DFT results

V2MnO4 in I41/amd, Co on the vanadium site (Co_V), 1 of 8 replaced by DFT (PBEsol) (remark: not the ground state) -> electronic density of states near the Fermi level (within about 0.4 eV) 0.763 states/eV per atom, spin polarisation of the electronic states near the Fermi level 68.25 %, net spin magnetisation per cell 33.7 Bohr magnetons, maximum local spin moment 3.872 Bohr magnetons
PdPtSn in P-62m by OFR2 (remark: doubtful) -> electronic density of states near the Fermi level (within about 0.4 eV) 0.284 states/eV per atom
ordered Hf0.5Zr4.5Ga3O in Amm2, close dopant pair by r2SCAN meta-GGA -> electronic density of states near the Fermi level (within about 0.4 eV) 0.539 states/eV per atom, pair association energy (negative favors association) -0.003 eV
Sr6AgIn in C2/m, neutral H interstitial, 32-atom cell by r2SCAN+D3(BJ) -> electronic density of states near the Fermi level (within about 0.4 eV) 0.883 states/eV per atom